First-principles data

| formula | theory | lowest optical phonon at the zone centre (negative if imaginary) [cm⁻¹] |
|---|---|---|
| antifluorite Li2Te | PBE+D3 | 270.4 |